## InGaZnO4 in a low-density amorphous state at 5.53 g/cm³, Ga atom (bonded to 5 O; 3.86 Å from the defect) at interstitial H (charge -1; as H on metal; nearest metals Ga at 1.7 Å, Zn at 1.8 Å, Zn at 2.1 Å, Zn at 3.3 Å and Ga at 3.7 Å)
HSE06 on r²SCAN geometries results
remark: such values missed their lab check; a learned potential made the glass; usually not the lowest form at this charge; includes a lasting rearrangement of the glass
quadrupole coupling C_Q of ⁷¹Ga: -11.6 MHz